Computed values

compound; symmetry; method; result
CaLi2O4Si; Cm, monoclinic; r2SCAN meta-GGA; "hydrostatic piezoelectric coefficient 0.8 pC/N; largest piezoelectric shear coefficient 36.3 pC/N; largest coupling of a shear thickness vibration 20.3 %"
MgS3; Fdd2; r2SCAN meta-GGA; "hydrostatic piezoelectric coefficient 0.9 pC/N; least principal strain coefficient in a field along the polar axis -1.5 pC/N; largest piezoelectric shear coefficient 4.6 pC/N; largest coupling of a shear thickness vibration 0.4 %"